First-principles data

Crystal; Space group; System; Method; Remark; Result
BaPdZn3; I4mm; -; r2SCAN meta-GGA; doubtful: the differences between the cells may be largely numerical noise or rounding; ρ0λ averaged over transport directions 12.61 10⁻¹⁶ Ω m²
InPtPd2; P4/mmm, tetragonal; -; SOGGA11; -; "ρ0λ averaged over transport directions 10.26 10⁻¹⁶ Ω m²; ρλ figure of merit for basal-plane transport 11.31 10⁻¹⁶ Ω m²; product of resistivity and electron mean free path along the c direction 8.652 10⁻¹⁶ Ω m²; VRH Poisson's ratio 0.359; polycrystalline longitudinal elastic wave velocity vl 4.173 km/s; S-wave velocity of the polycrystalline material 1.959 km/s"
Ag2NiSn; P4/mmm, tetragonal; on the lattice of Cu2NiSn; r2SCAN meta-GGA; -; "ρ0λ averaged over transport directions 7.886 10⁻¹⁶ Ω m²; ρλ figure of merit for basal-plane transport 7.542 10⁻¹⁶ Ω m²; product of resistivity and electron mean free path along the c direction 8.678 10⁻¹⁶ Ω m²"
NbRhCu4; F-43m; -; DFT (PBEsol); -; "ρ0λ averaged over transport directions 34.19 10⁻¹⁶ Ω m²; VRH Poisson's ratio 0.313; polycrystalline longitudinal elastic wave velocity vl 5.763 km/s; S-wave velocity of the polycrystalline material 3.007 km/s; elastic-constant Debye temperature TD 431.7 K"
TiAl2Si; I-4m2, tetragonal; -; DFT (PBEsol); -; "ρ0λ averaged over transport directions 42.52 10⁻¹⁶ Ω m²; ρλ figure of merit for basal-plane transport 36.79 10⁻¹⁶ Ω m²; product of resistivity and electron mean free path along the c direction 61.75 10⁻¹⁶ Ω m²; VRH Poisson's ratio 0.188; polycrystalline longitudinal elastic wave velocity vl 8.286 km/s; S-wave velocity of the polycrystalline material 5.135 km/s"
YAgGa; P-6m2, hexagonal; -; DFT (PBEsol); -; "ρ0λ averaged over transport directions 20.82 10⁻¹⁶ Ω m²; ρλ figure of merit for basal-plane transport 25.14 10⁻¹⁶ Ω m²; product of resistivity and electron mean free path along the c direction 15.50 10⁻¹⁶ Ω m²; VRH Poisson's ratio 0.278; polycrystalline longitudinal elastic wave velocity vl 4.472 km/s; S-wave velocity of the polycrystalline material 2.480 km/s"
Zr2VC2N; I4/mmm, tetragonal; -; r2SCAN meta-GGA; -; "ρ0λ averaged over transport directions 14.30 10⁻¹⁶ Ω m²; ρλ figure of merit for basal-plane transport 18.43 10⁻¹⁶ Ω m²; product of resistivity and electron mean free path along the c direction 9.882 10⁻¹⁶ Ω m²"
Ni2CuAl; P4/mmm, tetragonal; -; DFT (PBEsol); -; "ρ0λ averaged over transport directions 18.56 10⁻¹⁶ Ω m²; ρλ figure of merit for basal-plane transport 23.23 10⁻¹⁶ Ω m²; product of resistivity and electron mean free path along the c direction 13.24 10⁻¹⁶ Ω m²; VRH Poisson's ratio 0.292; polycrystalline longitudinal elastic wave velocity vl 6.339 km/s; S-wave velocity of the polycrystalline material 3.437 km/s"
BaCa2Mg; P4/mmm, tetragonal; -; DFT (PBEsol); -; "ρ0λ averaged over transport directions 18.05 10⁻¹⁶ Ω m²; ρλ figure of merit for basal-plane transport 18.20 10⁻¹⁶ Ω m²; product of resistivity and electron mean free path along the c direction 17.76 10⁻¹⁶ Ω m²; VRH Poisson's ratio 0.259; polycrystalline longitudinal elastic wave velocity vl 3.355 km/s; S-wave velocity of the polycrystalline material 1.914 km/s"
VMoP2; P-3m1, trigonal; -; DFT (PBEsol); -; "ρ0λ averaged over transport directions 13.55 10⁻¹⁶ Ω m²; ρλ figure of merit for basal-plane transport 16.80 10⁻¹⁶ Ω m²; product of resistivity and electron mean free path along the c direction 9.775 10⁻¹⁶ Ω m²; VRH Poisson's ratio 0.211; polycrystalline longitudinal elastic wave velocity vl 8.061 km/s; S-wave velocity of the polycrystalline material 4.876 km/s"
HfZrMoAu; P4mm, tetragonal; -; DFT (PBEsol); -; "ρ0λ averaged over transport directions 10.28 10⁻¹⁶ Ω m²; ρλ figure of merit for basal-plane transport 10.25 10⁻¹⁶ Ω m²; product of resistivity and electron mean free path along the c direction 10.32 10⁻¹⁶ Ω m²; VRH Poisson's ratio 0.362; polycrystalline longitudinal elastic wave velocity vl 4.203 km/s; S-wave velocity of the polycrystalline material 1.955 km/s"
TaNi2Cu; I4/mmm, tetragonal; on the lattice of HfNi2Cu; DFT (PBEsol); -; "ρ0λ averaged over transport directions 19.40 10⁻¹⁶ Ω m²; ρλ figure of merit for basal-plane transport 21.06 10⁻¹⁶ Ω m²; product of resistivity and electron mean free path along the c direction 16.77 10⁻¹⁶ Ω m²"
La2Si3; Imm2, orthorhombic; -; r2SCAN meta-GGA; doubtful; ρ0λ averaged over transport directions 53.85 10⁻¹⁶ Ω m²
ScHfZr2; P4/mmm, tetragonal; -; DFT (PBEsol); -; "ρ0λ averaged over transport directions 7.954 10⁻¹⁶ Ω m²; ρλ figure of merit for basal-plane transport 7.698 10⁻¹⁶ Ω m²; product of resistivity and electron mean free path along the c direction 8.521 10⁻¹⁶ Ω m²; VRH Poisson's ratio 0.299; polycrystalline longitudinal elastic wave velocity vl 4.342 km/s; S-wave velocity of the polycrystalline material 2.327 km/s"
MoAu2; Fd-3m, cubic; -; DFT (PBEsol); doubtful: two programs disagree under PBEsol; ρ0λ averaged over transport directions 9.968 10⁻¹⁶ Ω m²
BaSrIn2; P4/mmm, tetragonal; -; DFT (PBEsol); -; "ρ0λ averaged over transport directions 18.43 10⁻¹⁶ Ω m²; ρλ figure of merit for basal-plane transport 15.03 10⁻¹⁶ Ω m²; product of resistivity and electron mean free path along the c direction 33.59 10⁻¹⁶ Ω m²; VRH Poisson's ratio 0.256; polycrystalline longitudinal elastic wave velocity vl 3.069 km/s; S-wave velocity of the polycrystalline material 1.758 km/s"